According to MACE-MPA-0 (machine-learned potential), Cd5S2Se2Te (I-4m2) has a V/N of 29.7 Å³/atom.
At the PBEsol level, a Ga_In^× center (site 1 of 2) in In2GaAlO6 (R3) (vs. pure elements, 40 atoms/cell) shows a ΔEf of -0.49 eV.
According to PBE+D3(BJ), a neutral Te interstitial in Hf2SSe2Te (P3m1) (24-atom cell) (remark: doubtful) has a N(E) within ~0.4 eV of EF of 0.163 states/eV per atom.
At the PBEsol level, the (110) Zn3SO2 surface (Cmc21) (slab thickness = 10.2 Å) shows a surface energy σ of 0.67 J m-2.